Calculated properties

r2SCAN+rVV10 gives the band of the Si-O stretch of OH bonded to Si (mixed with the motion of the slab's own bonds; bend of OH bonded to Si; 7 modes per cell) at the reacting site after the step O-H* + RuCpEt(CO)2 → O-Ru(C5H5)(CO)2* + C2H6 on hydroxylated α-cristobalite SiO2(101) (single silanols, 4.9 OH/nm²) (1.6 nm² surface cell) (remark: such values missed their lab check in r2SCAN+rVV10; the product may have lower forms) a harmonic frequency ω of the band's lowest-frequency mode of 899 1/cm and an ω_harm (highest mode of the band) of 973 1/cm.
r2SCAN+rVV10 gives the band of the Si-O stretch of OH bonded to Si (mixed with the antisymmetric Si-N stretch of NH bonded to two Si; the lower in wavenumber of 2 such; 6 modes per cell) on β-Si3N4(0001) functionalized with OH at 6.0/nm² and NH at 6.0/nm² (1.5 nm² surface cell) (remark: such values missed their lab check in r2SCAN+rVV10) a harmonic frequency ω of the band's lowest-frequency mode of 880 1/cm and an ω_harm (highest mode of the band) of 886 1/cm.